Calculated properties

compound	case	theory	remark	result
amorphous In-Ga-Zn oxide (In:Ga:Zn = 3:1:1)	O atom (bonded to 2 In and 2 Zn; 2.49 Å from the defect) at interstitial H (charge +1; as a hydroxyl; nearest metals Zn at 2.3 Å, Zn at 2.5 Å, In at 2.6 Å, In at 2.8 Å and In at 2.8 Å)	HSE06 on r²SCAN geometries	such values missed their lab check; a learned potential made the glass; includes a lasting rearrangement of the glass	¹⁷O QCC (C_Q) 3.44 MHz
gaseous Ti(CH3O)2Br2	-	ωB97X-D3(BJ)	-	net dipole moment 4.59 D
dissociation of adsorbed SiH₃CH₃ into adsorbed SiH₂CH₃ and H on the Si-terminated C54-TiSi₂(111) surface precovered with 10.3 CH₃/nm²	1.36 nm² cell	rev-vdW-DF2	this method missed its lab check on clean surfaces' barriers; the surface itself rearranges; the layer rearranges into a lower form than its reference; the layer has a lower arrangement that the search missed; the barrier may be too high, as the path starts above the reactants' lowest state; counts from the reactant's rearranged layer; may include a further rebuilding of the surface	energy barrier for the surface reaction from the adsorbed initial state 2.26 eV
MoSi₂(s) growth from the gas-phase reactants MoBr₄ + 6 SiH₂I₂ with SiBr₄, 3 SiI₄ and 6 H₂ as gaseous by-products	-	ωB97M-V with measured sublimation enthalpies and rev-vdW-DF2's formation energy of the solid	this method missed its lab check	enthalpy of reaction at 298 K -4.81 eV
excess chlorine atom in a-Ru₈₀P₂₀	in one cell, at the highest saddle of the easiest endless path, with nearby atoms Ru 2.20, Ru 2.24, Ru 2.24, Ru 2.27, Ru 2.29, Ru 2.74 Å away, without zero-point energy	r2SCAN	not checked against measurements; a most stable site has a host atom moved to another place, and a lower one may have been missed; for H in metallic glasses such barriers are mostly above the measured ones; a learned potential made the glass	activation energy of the diffusion coefficient 2.68 eV
non-crystalline In-Zn oxide of metal composition In:Zn = 1:5	O atom (bonded to 1 In and 3 Zn; to 2 In and 2 Zn without the defect; 1.85 Å from the defect) at interstitial H (charge -1; as a hydroxyl; nearest metals Zn at 2.3 Å, Zn at 2.5 Å, Zn at 2.5 Å, Zn at 2.5 Å and In at 2.8 Å)	HSE06 on r²SCAN geometries	such values missed their lab check; a learned potential made the glass; it may ionize in a larger cell; metals trap two of the electrons, and in HSE06 such forms are almost never as stable as charge +1; includes a lasting rearrangement of the glass	¹⁷O QCC (C_Q) 2.89 MHz
Ge dangling bond (backed by two Ge and one Si) with added F near the interface of SiO2 on relaxed Si0.25Ge0.75(001)	0.5 Å into the Si0.25Ge0.75 from interface 2	HSE06	one site in one model; the site was built around H, so may be tight; a lower structure may be missing; not checked against measurements	E_bind(F) referenced to F interstitial 8.6 Å deep in Si₀.₂₅Ge₀.₇₅, EF at valence-band maximum of Si₀.₂₅Ge₀.₇₅, positive for binding 2.15 eV; E_bind(F) w.r.t. F_i 8.6 Å into Si₀.₂₅Ge₀.₇₅, positive if bound, EF = E_midgap of Si₀.₂₅Ge₀.₇₅ 1.88 eV; binding energy (bound if positive) versus interstitial F at a depth of 8.6 Å in Si₀.₂₅Ge₀.₇₅, Fermi energy at the CBM of Si₀.₂₅Ge₀.₇₅ 1.05 eV
gaseous BaCl2	name: barium dichloride	binary-encounter-Bethe (BEB) theory on G0W0 levels//ωB97X-D3(BJ)	not checked against measurements; too low, as an outer core shell is left out	total cross section for ionization by electron impact at 12 eV 1.43 Å²; total cross section for ionization by electron impact at 15 eV 4.00 Å²; total cross section for ionization by electron impact at 20 eV 7.11 Å²; total cross section for ionization by electron impact at 30 eV 10.5 Å²; total cross section for ionization by electron impact at 50 eV 12.5 Å²; total cross section for ionization by electron impact at 70 eV 12.3 Å²